* C12H14Cl2N2O8 (#2), at 3 GPa: HSE06+D3 calculated smallest direct gap 4.753 eV
* Sr4InSi3 (Pmm2): MACE-MPA-0 (machine-learned potential) volume 30 Å³/atom